Calculated properties

| crystal | symmetry | method | result |
|---|---|---|---|
| CsNaCdO2 | No. 15 | DFT-r2SCAN | formation energy per atom -1.32 eV/atom |
| GdZnSi | I41md | DFT-r2SCAN | highest magnetic moment on any atom 7.17 μB; volume magnetization μ0M 0.00 T; abs((N_↑ − N_↓)/(N_↑ + N_↓)) at EF 0.0 %; energy by which FM order is favored over the best competing order -2 meV per magnetic atom |
| Ca2Mn2NiSi3 | No. 129 | DFT-r2SCAN | ρ_calc 3.86 g/cm3; energy above the convex hull of competing phases 6 meV atom⁻¹; E_coh 4.20 eV/atom; D(EF) 0.36 per eV per atom |
| LaFeO4 | I41/amd | r2SCAN+U | formation energy per atom -2.17 eV/atom |
| HgPt3S4 | No. 10 | DFT-r2SCAN | formation energy per atom -0.43 eV/atom |
| Si2AsPH2 | Pm | DFT-r2SCAN | net magnetic moment μ 0.00 μB per atom |
| 3R-AgFeO2 | - | DFT-HSE06 | highest magnetic moment on any atom 4.05 μB; volume magnetization μ0M 0.00 T; energy by which FM order is favored over the best competing order 1 meV per magnetic atom |
| AcBO3 | No. 62 | DFT-r2SCAN | formation energy per atom -3.37 eV/atom |